First-principles data

formula & space group & method & result \\
\hline
Al2Cs4S5 & P-1 & hybrid DFT (HSE06) & theoretical band gap 4.1 eV \\
Ir3MnRb2O12 & R-3m & DFT (r2SCAN) & Rb 4p PDOS per atom integrated over occupied states 6.0; centroid of the occupied Rb 4p PDOS (EF = 0) -9.63 eV; Mn 3d PDOS per atom integrated over occupied states 4.8; centroid of the occupied Mn 3d PDOS (EF = 0) -3.66 eV; Ir 5d PDOS per atom integrated over occupied states 6.1; centroid of the occupied Ir 5d PDOS (EF = 0) -5.03 eV \\
Sn2Ca6NSe & Fm-3m & r2SCAN+rVV10 & intraband plasma frequency 2.57 eV; √⟨v_F²⟩ 3.32 ×10⁵ m/s; ρλ 29.9 ×10⁻¹⁶ Ω m² \\
Pb5Ge3O11 & P3 & DFT (r2SCAN) & electron band mass 5.90 m_e \\
KEu(SO4)2 & P-3m1 & DFT (r2SCAN) & effective mass of conduction electrons within the a–b plane 5.4 m_e \\
Fe3O2F4 & C2/m & r2SCAN+U shifted to the HSE06 gap & RI at 589 nm (along b) 1.80; refractive index (589 nm, nearly ⊥ ab plane) 2.02; 589 nm refractive index along an indicatrix axis inclined at 5° to a 2.16 \\
PtCuZn & Imm2 & DFT (r2SCAN) & absorption cross section per particle volume (C_abs/V) for a small sphere immersed in water, 400 to 700 nm 20 μm²/μm³; absorption cross section per particle volume (C_abs/V) for a small sphere immersed in water, 700 to 1350 nm 4.9 μm²/μm³ \\
CaGeO3 & C2/c & DFT (r2SCAN) & average Bader volume per Ca atom 12.2 Å³; average Bader volume per Ge atom 8.7 Å³; average Bader volume per O atom 16.5 Å³ \\
InY & Cmcm & DFT (r2SCAN) & average Bader volume per Y atom 19.1 Å³; average Bader volume per In atom 37.5 Å³ \\
LiEuNiF6 & P-31c & r2SCAN+U & energy separation to the next valence band of the same spin 0.00 eV \\
AlNaSiS4 & Cmcm & DFT (r2SCAN) & Al 3p PDOS per atom integrated over occupied states 1.6; Si 3p PDOS per atom integrated over occupied states 2.1; S 3p PDOS per atom integrated over occupied states 4.8; centre of gravity of the occupied S 3p states with respect to the top of the valence band -2.56 eV \\
TlFe2PdBr8 & Cm & r2SCAN+U+rVV10 & net spin moment 0.6 μB/atom \\